DFT results

Co1 Ta1 [Cmcm] was studied in DFT-r2SCAN, where its density equals 14.02 g/cm^3, its ΔE vs. competing phases equals 63 meV/atom, its energy of cohesion equals 6.49 eV/atom and its total DOS at the Fermi energy equals 0.37 per eV per atom.
Within DFT-r2SCAN, Mg2SnGe5Se12 [P312] is found to have a density of 4.80 g/cm^3, a ΔE vs. competing phases of 36 meV/atom and an energy of cohesion of 3.34 eV/atom.
Mg1 N2 Zr1 [I4₁/amd] was studied in DFT-PBEsol, where its density equals 5.28 g/cm^3 and its ΔE vs. competing phases equals -77 meV/atom.
Within DFT-r2SCAN, Ni16CdGe15 [Pm] is found to have a density of 8.26 g/cm^3, a ΔE vs. competing phases of 18 meV/atom, an energy of cohesion of 4.42 eV/atom and a total DOS at the Fermi energy of 0.26 per eV per atom.